Calculated properties

Within AM05, spinel ZnNi2O4 (spins alternating (001) planes) is found to have a magnetic moment of 0.00 μB per atom. Ni6AlGe (nickel aluminum germanide) in #123 (+1.2% shear strain between [001] and [110]) was studied in PBE, where its density of states within about 0.2 eV of the Fermi level equals 0.828 states/eV per atom, its spin polarisation near the Fermi level equals -39.65 %, its largest spin moment on one atom equals 0.190 μB, its energy relative to the unstrained cell equals 0.584 meV/atom and its shear stress equals 1.377 GPa. Within r2SCAN, InCu3O2 (indium copper oxide) in #166 (at 10 GPa) is found to have a computed band gap of 0.00 eV. Within r2SCAN, Hf2TiMoN4 (hafnium titanium molybdenum nitride) in #99 (at 9 GPa) is found to have a volume of 10.5 Å³ per atom. Within MACE-MPA-0 (machine-learned potential), cubic cesium tin tribromide is found to have a shear modulus (Hill average) of 9.33 GPa, a Young's modulus (Hill average) of 24.02 GPa, an elastic constant C11 of 41.56 GPa, an elastic constant C12 of 7.44 GPa, an elastic constant C44 of 6.08 GPa and a Poisson's ratio (Hill average) of 0.287. Within PBE, WMoRuO9 (tungsten molybdenum ruthenium oxide) in #99 is found to have a computed band gap of 0.00 eV. Rb2KCrF6 (rubidium potassium chromium fluoride) in #225 was studied in WC, where its magnetic moment equals 0.30 μB per atom. Within PW91, CuInO2 in Pna21 (remark: doubtful: it includes the strain energy of another functional's geometry) is found to have an energy relative to the P4mm structure of -222.1 meV/atom.